At the r2SCAN meta-GGA level, BaSrTl4S4 in P2/m (remark: doubtful) shows an effective mass of electrons of 0.51 mₑ.
According to DFT-LDA, Br6 C4 in R3̄m (pressure: 4.5 GPa) has an effective mass of electrons of 1.03 mₑ.
According to r2SCAN meta-GGA, RbTe in Pbam has an effective mass of electrons of 0.93 mₑ.
At the HSE06 hybrid DFT level, ordered Sr₀.₅Ca₀.₅Cu₂O₂ in I4̄m2 (applied [100]–[001] shear of +6.75%) (remark: doubtful: the cells may differ in a second way, such as a distortion that only some of them made, so their differences needn't come from the stated change) shows an effective mass of electrons of 0.36 mₑ.